Computed values

Mn migration by the vacancy mechanism in NbSi2 (P6222) (on Nb's site, paired with a vacancy of Nb, rich limits set by the pure elements or spontaneous vacancies, ignoring other compounds) was studied in RPBE on r2SCAN geometries (remark: the same calculation in r2SCAN missed its lab check; an upper bound; a lower path may be missing; diffusion in real samples may be far faster), where its activation energy for diffusion including vacancy formation in the niobium-rich limit equals 7.94 eV and its activation energy for diffusion including vacancy formation in the silicon-rich limit equals 6.36 eV. Vacancy-mediated Bi diffusion in Si2Ta (P6_222, no. 180) (Si-substitutional, in a pair with V_Si, rich limits at Δμi = 0 or zero vacancy formation energy, whichever is reached first, without other compounds) was studied in DFT (r2SCAN) (remark: this method missed its lab check; diffusion in real samples may be far faster), where its activation energy for diffusion including vacancy formation in the tantalum-rich limit equals 1.78 eV and its activation energy for diffusion including vacancy formation in the silicon-rich limit equals 2.47 eV. Vacancy-mediated Mn diffusion in RuTi (Pm-3m, no. 221) (Ru-substitutional, in a pair with V_Ru, rich limits at Δμi = 0 or zero vacancy formation energy, whichever is reached first, without other compounds) was studied in DFT (r2SCAN) (remark: this method missed its lab check; an upper bound; diffusion in real samples may be far faster), where its activation energy for diffusion including vacancy formation in the ruthenium-rich limit equals 7.15 eV and its activation energy for diffusion including vacancy formation in the titanium-rich limit equals 5.45 eV. Within RPBE on r2SCAN geometries, Hf migration by the vacancy mechanism in W2C (P-31m) (on W's site, paired with a vacancy of W, rich limits set by the pure elements or spontaneous vacancies, ignoring other compounds) (remark: the same calculation in r2SCAN missed its lab check; diffusion in real samples may be far faster) is found to have an activation energy for diffusion including vacancy formation in the tungsten-rich limit of 4.32 eV and an activation energy for diffusion including vacancy formation in the carbon-rich limit of 4.27 eV.